Computed values

[RPBE] ZnO (110) (space group F4̄3m): adsorption energy of O by RPBE = 3.55 eV
[RPBE] Zn₂CuPd (110) (space group P4/mmm): adsorption energy of O by RPBE = 0.55 eV, adsorption energy of CO by RPBE = -0.73 eV, adsorption energy of O less that of CO by RPBE = 1.27 eV
[RPBE] L12 Ir₃Sc (111): adsorption energy of O by RPBE = -0.26 eV, adsorption energy of N less that of O by RPBE = -0.78 eV